Simulation summary

Holes in AgAlGeO4 (I-4) was studied in r2SCAN + SOC, where its Seebeck coefficient at 900 K (doping 1e+18 per cm³) equals 845 μV/K, its Seebeck coefficient at 900 K (doping 1e+19 per cm³) equals 647 μV/K, its Seebeck coefficient at 900 K (doping 1e+20 per cm³) equals 448 μV/K and its Seebeck coefficient at 900 K (doping 1e+21 per cm³) equals 247 μV/K. Electron carriers in mullite-type Al5O9B was studied in HSE06 + SOC, where its Seebeck coefficient at 900 K (doping 1e+18 per cm³) equals -545 μV/K, its Seebeck coefficient at 900 K (doping 1e+19 per cm³) equals -348 μV/K and its Seebeck coefficient at 900 K (doping 1e+20 per cm³) equals -164 μV/K. Within r2SCAN + SOC, hole transport in CrBa3O6 (No. 36) (remark: The undoped crystal's own electrons and holes change the coefficient by 10 μV/K or more up to 10¹⁸ per cm³ at 600 K and up to 10¹⁹ at 900 K, and the second set's often at heavier doping and lower temperature too. Those values hang on the gap, and on giving electrons and holes the same relaxation time. r2SCAN usually makes a gap too narrow. HSE06 gives these bands a gap of 1.86 eV) is found to have a Seebeck coefficient at 900 K (doping 1e+18 per cm³) of 498 μV/K, a Seebeck coefficient at 900 K (doping 1e+19 per cm³) of 495 μV/K, a Seebeck coefficient at 900 K (doping 1e+20 per cm³) of 347 μV/K and a Seebeck coefficient at 900 K (doping 1e+21 per cm³) of 145 μV/K. Hole transport in RbBe2BO3F2 (No. 167) was studied in r2SCAN + SOC, where its Seebeck coefficient at 900 K (doping 1e+18 per cm³) equals 831 μV/K, its Seebeck coefficient at 900 K (doping 1e+19 per cm³) equals 633 μV/K, its Seebeck coefficient at 900 K (doping 1e+20 per cm³) equals 435 μV/K and its Seebeck coefficient at 900 K (doping 1e+21 per cm³) equals 239 μV/K. Hole transport in ordered GaAs0.875P0.125 (No. 216) was studied in HSE06 + SOC, where its Seebeck coefficient at 900 K (doping 1e+18 per cm³) equals 619 μV/K, its Seebeck coefficient at 900 K (doping 1e+19 per cm³) equals 422 μV/K, its Seebeck coefficient at 900 K (doping 1e+20 per cm³) equals 238 μV/K and its Seebeck coefficient at 900 K (doping 1e+21 per cm³) equals 101 μV/K. Hole transport in MgKCl3 (No. 127) was studied in HSE06 + SOC, where its Seebeck coefficient at 900 K (doping 1e+18 per cm³) equals 799 μV/K, its Seebeck coefficient at 900 K (doping 1e+19 per cm³) equals 600 μV/K, its Seebeck coefficient at 900 K (doping 1e+20 per cm³) equals 403 μV/K and its Seebeck coefficient at 900 K (doping 1e+21 per cm³) equals 210 μV/K. Electron carriers in Au2SrO4 (No. 88) was studied in r2SCAN + SOC, where its Seebeck coefficient at 900 K (doping 1e+18 per cm³) equals -766 μV/K, its Seebeck coefficient at 900 K (doping 1e+19 per cm³) equals -568 μV/K, its Seebeck coefficient at 900 K (doping 1e+20 per cm³) equals -369 μV/K and its Seebeck coefficient at 900 K (doping 1e+21 per cm³) equals -171 μV/K. Holes in Ta2NiRuSn2 (I-42d) was studied in r2SCAN + SOC (remark: The undoped crystal's own electrons and holes change the coefficient by 10 μV/K or more up to 10¹⁹ per cm³ at 600 K and up to 10²⁰ at 900 K, and the second set's often at heavier doping and lower temperature too. Those values, of which some even have their sign reversed, hang on the gap, and on giving electrons and holes the same relaxation time. HSE06 gives these bands a gap of 0.64 eV), where its Seebeck coefficient at 900 K (doping 1e+18 per cm³) equals -69 μV/K, its Seebeck coefficient at 900 K (doping 1e+19 per cm³) equals 79 μV/K, its Seebeck coefficient at 900 K (doping 1e+20 per cm³) equals 290 μV/K and its Seebeck coefficient at 900 K (doping 1e+21 per cm³) equals 179 μV/K. Within HSE06 + SOC, electron carriers in Ga2GeO5 (No. 58) is found to have a Seebeck coefficient at 900 K (doping 1e+18 per cm³) of -491 μV/K, a Seebeck coefficient at 900 K (doping 1e+19 per cm³) of -296 μV/K and a Seebeck coefficient at 900 K (doping 1e+20 per cm³) of -123 μV/K. Within r2SCAN + SOC, hole transport in weberite Ca2Sb2O7 is found to have a Seebeck coefficient at 900 K (doping 1e+18 per cm³) of 799 μV/K, a Seebeck coefficient at 900 K (doping 1e+19 per cm³) of 601 μV/K, a Seebeck coefficient at 900 K (doping 1e+20 per cm³) of 403 μV/K and a Seebeck coefficient at 900 K (doping 1e+21 per cm³) of 207 μV/K. Within HSE06 + SOC, electrons in AgB3O5 (Pna21) is found to have a Seebeck coefficient at 900 K (doping 1e+18 per cm³) of -634 μV/K, a Seebeck coefficient at 900 K (doping 1e+19 per cm³) of -436 μV/K, a Seebeck coefficient at 900 K (doping 1e+20 per cm³) of -244 μV/K and a Seebeck coefficient at 900 K (doping 1e+21 per cm³) of -92 μV/K. Within r2SCAN + SOC, holes in Ag2CuPTe4 (I-4) (remark: The undoped crystal's own electrons and holes change the coefficient by 10 μV/K or more up to 10¹⁹ per cm³ at 300 K, up to 10²⁰ at 600 K and up to 10²⁰ at 900 K, and the second set's often at heavier doping and lower temperature too. Those values hang on the overlap, and on giving electrons and holes the same relaxation time. r2SCAN can close a real gap. HSE06 gives these bands a gap of 0.37 eV) is found to have a Seebeck coefficient at 900 K (doping 1e+18 per cm³) of 30 μV/K, a Seebeck coefficient at 900 K (doping 1e+19 per cm³) of 38 μV/K, a Seebeck coefficient at 900 K (doping 1e+20 per cm³) of 103 μV/K and a Seebeck coefficient at 900 K (doping 1e+21 per cm³) of 102 μV/K. Electron carriers in TiBa2Se2S2 (No. 139) was studied in r2SCAN + SOC (remark: The undoped crystal's own electrons and holes change the coefficient by 10 μV/K or more up to 10¹⁹ per cm³ at 300 K, up to 10²⁰ at 600 K and up to 10²⁰ at 900 K, and the second set's often at heavier doping and lower temperature too. Those values hang on the gap, and on giving electrons and holes the same relaxation time. r2SCAN can close a real gap. HSE06 gives these bands a gap of 0.36 eV), where its Seebeck coefficient at 900 K (doping 1e+18 per cm³) equals -38 μV/K, its Seebeck coefficient at 900 K (doping 1e+19 per cm³) equals -42 μV/K and its Seebeck coefficient at 900 K (doping 1e+20 per cm³) equals -70 μV/K. Electron carriers in GeNb2O6 (No. 9) was studied in HSE06 + SOC, where its Seebeck coefficient at 900 K (doping 1e+18 per cm³) equals -793 μV/K, its Seebeck coefficient at 900 K (doping 1e+19 per cm³) equals -594 μV/K, its Seebeck coefficient at 900 K (doping 1e+20 per cm³) equals -396 μV/K and its Seebeck coefficient at 900 K (doping 1e+21 per cm³) equals -196 μV/K. Within HSE06 + SOC, electron carriers in NbAu3Te2Se2 (No. 35) is found to have a Seebeck coefficient at 900 K (doping 1e+18 per cm³) of -764 μV/K, a Seebeck coefficient at 900 K (doping 1e+19 per cm³) of -567 μV/K, a Seebeck coefficient at 900 K (doping 1e+20 per cm³) of -370 μV/K and a Seebeck coefficient at 900 K (doping 1e+21 per cm³) of -181 μV/K. Electrons in NbAs2 (C2/m) was studied in HSE06 + SOC, where its Seebeck coefficient at 900 K (doping 1e+18 per cm³) equals -27 μV/K, its Seebeck coefficient at 900 K (doping 1e+19 per cm³) equals -31 μV/K, its Seebeck coefficient at 900 K (doping 1e+20 per cm³) equals -63 μV/K and its Seebeck coefficient at 900 K (doping 1e+21 per cm³) equals -68 μV/K.